Computed values

monoclinic BiF<sub>16</sub>Fe<sub>2</sub>Sb<sub>3</sub> (Cm) was studied in PBEsol+DMFT, where its largest lasting moment of a d shell in the paramagnet equals 3.924 μB and its largest instantaneous moment of a d shell equals 3.934 μB.
A neutral germanium vacancy (V<sub>Ge</sub>) in tetragonal GaGeNaO<sub>4</sub> (I-4) (relative to the pure elements, supercell of 35 atoms) was studied in HSE06, where its defect formation energy equals 11.70 eV.
Within PBEsol, a slab cut parallel to the (100) plane of NbPt (thickness ~9 Å, Ti replacing the outermost Nb atoms) is found to have a mean distance to the nearest neighbour of 2.681 Å, a height between the outermost atoms of 6.794 Å and a distance from a replaced site to the nearest atom of the rest of the film of 2.675 Å.
Within HSE06, a neutral Zn vacancy (site 2 of 2) in Ti12AgZn3 (P4/mmm) (32-atom cell) is found to have a density of states within about 0.4 eV of the Fermi level of 0.958 states/eV per atom.
The neutral lithium interstitial (Li<sub>i</sub>) in rhombohedral Cl<sub>2</sub>FrK (R-3m) (supercell of 28 atoms) was studied in mTASK, where its largest spin moment on one atom equals 0.038 μB.
Within r2SCAN, monoclinic Ge<sub>7</sub>Ni<sub>2</sub>Os<sub>2</sub>SiY<sub>4</sub> (Cm) is found to have a computed band gap of 0.00 eV.
Within PBEsol, orthorhombic Ni<sub>7</sub>Pt<sub>3</sub> (Pmm2) is found to have a density of states within about 0.2 eV of the Fermi level of 1.598 states/eV per atom, a spin polarisation near the Fermi level of -59.78 %, a shear modulus (Hill average) of 91.20 GPa, a Young's modulus (Hill average) of 242.8 GPa, a largest spin moment on one atom of 0.710 μB and a Poisson's ratio (Hill average) of 0.331.
Substitutional lead on the tungsten site (Pb<sub>W</sub>) in monoclinic tungsten monoboride (C2/c) (1 of 14 replaced) was studied in GAM (remark: doubtful: it includes the strain energy of another functional's geometry), where its substitution energy equals 8.36 eV.
Within HSE06, a (010)-oriented surface of monoclinic Ni<sub>2</sub>Sc<sub>2</sub>Si (C2/c) (10.0 Å thick film) (remark: doubtful: it includes the strain energy of another functional's geometry) is found to have a surface energy of 1.74 J/m2.
Within HSE06, substitutional sulfur on the bromine site (S<sub>Br</sub>) (site 1 of 3) in orthorhombic Br<sub>3</sub>CuRb<sub>2</sub> (Pnma) (1 of 24 replaced) (remark: doubtful: it includes the strain energy of another functional's geometry) is found to have a substitution energy of 2.22 eV.
tetragonal AgCuScY (P4mm) was studied in r2SCAN, where its energy of formation equals -0.28 eV/atom.
Neutral interstitial tantalum (Ta<sub>i</sub>) in tetragonal Ba<sub>3</sub>O<sub>9</sub>Sn<sub>2</sub>Ta (P4/mmm) (relative to the pure elements, supercell of 30 atoms) was studied in mBEEF (remark: doubtful: it includes the strain energy of another functional's geometry), where its defect formation energy equals 5.24 eV.
Within optB88-vdW, a (110)-oriented surface of tetragonal CuNb<sub>2</sub>Ti (P4mm) (9.2 Å thick film) is found to have a density of states within about 0.2 eV of the Fermi level of 1.076 states/eV per atom.
Within PBEsol, tetragonal ordered In<sub>0.2</sub>Ga<sub>0.8</sub>As (I-4m2) is found to have a lowest optical phonon at the zone centre (negative if imaginary) of 47.55 cm⁻¹.
The (110) surface of CeSiO4 (I41/amd) (9.9 Å film) was studied in r2SCAN, where its mean distance to the nearest neighbour equals 1.741 Å, its distance between the film's outermost nuclei equals 9.241 Å and its shortest distance between two atoms equals 1.631 Å.
A slab cut parallel to the (100) plane of Mo<sub>6</sub>Ta<sub>2</sub>W (roughly 12 angstroms thick, using the ordered phase's crystallographic axes, outermost molybdenum atoms replaced by titanium) was studied in PBEsol, where its mean distance to the nearest neighbour equals 2.641 Å, its height between the outermost atoms equals 11.15 Å and its distance from a replaced site to the nearest atom of the rest of the film equals 2.607 Å.